## Pd3Cu3Co2 in #47, superlattice with a 1 + 1 repeat
HISS results
density of states within about 0.4 eV of the Fermi energy: 0.203 states/eV per atom
DOS spin polarization near E_F: -7.69 %
maximum site-projected spin moment: 2.696 μ_B

## AlFe3Si2 in #123
MS2 results
density of states within about 0.4 eV of the Fermi energy: 0.514 states/eV per atom

## NiCuNb in #28, superlattice with a 2 + 2 repeat
r²SCAN results
density of states within about 0.4 eV of the Fermi energy: 1.267 states/eV per atom

## rock-salt ZnS in Fm-3m
PBEsol results
density of states within about 0.4 eV of the Fermi energy: 0.275 states/eV per atom

## Au4Ni2RuFe in #99, superlattice with a 1 + 1 repeat
r²SCAN results
remark: doubtful: the cells may be in different spin or electronic states, so their differences needn't come from the stated change
density of states within about 0.4 eV of the Fermi energy: 0.678 states/eV per atom

## AlZnAuCuSc4 in #160, superlattice with a 1 + 1 repeat
LDA results
density of states within about 0.4 eV of the Fermi energy: 0.907 states/eV per atom

## CoAlGe in P4/nmm
PBEsol results
density of states within about 0.4 eV of the Fermi energy: 0.483 states/eV per atom
DOS spin polarization near E_F: 10.74 %
maximum site-projected spin moment: 0.393 μ_B

## Ta in #229
r²SCAN results
density of states within about 0.4 eV of the Fermi energy: 1.291 states/eV per atom

## SnTiSe2S2 in #8, superlattice with a 1 + 1 repeat
LDA results
density of states within about 0.4 eV of the Fermi energy: 0.321 states/eV per atom

## Al4Co6NiFe in #47, superlattice with a 2 + 2 repeat
r²SCAN results
density of states within about 0.4 eV of the Fermi energy: 0.458 states/eV per atom
DOS spin polarization near E_F: -28.32 %
maximum site-projected spin moment: 2.961 μ_B

## Cu3AsS4 in P-43m
HSE06 results
density of states within about 0.4 eV of the Fermi energy: 0.149 states/eV per atom

## AlPtY2 in #38
LDA results
density of states within about 0.4 eV of the Fermi energy: 0.960 states/eV per atom

## InAgAu4 in #65
r2SCAN+SOC results
density of states within about 0.4 eV of the Fermi energy: 0.290 states/eV per atom

## CoMnN2 in #115, superlattice with a 2 + 2 repeat
vdW-DF3-opt2 results
density of states within about 0.4 eV of the Fermi energy: 0.760 states/eV per atom

## AlGa2BP3Sb in #156, superlattice with a 2 + 2 repeat
LDA results
density of states within about 0.4 eV of the Fermi energy: 0.173 states/eV per atom

## ordered Co2Zr0.5Ti0.5Si2 in #123, superlattice with a 1 + 1 repeat
revTPSS results
density of states within about 0.4 eV of the Fermi energy: 0.572 states/eV per atom